Q: What does B3LYP-D4/C-PCM with 12 explicit outer waters give for [MoO₃(C₂H₂O₃)]²⁻(aq) (trigonal bipyramidal, singlet, ligand bound by 1 alcohol O and 1 carboxyl O; ligand, in any protonation state: glycolate)?
A: The mean bond length from Mo to the ligand's alcohol O is 1.978 Å, the mean Mo–O_carboxyl distance is 2.298 Å, the average molybdenum–oxo bond length is 1.746 Å, the number of hydrogen bonds accepted from the solute by outer-shell water molecules is 0.00 and the number of H-bonds accepted from outer-shell waters is 7.